## WVO4 (I-4m2, #119)
PBEsol results
cell volume per atom: 10.2 Å³ per atom

## Ta3Ge2Si4 (C2, #5), -2% uniaxial strain along [100]
PET-OMat-S (machine-learned potential) results
cell volume per atom: 15.1 Å³ per atom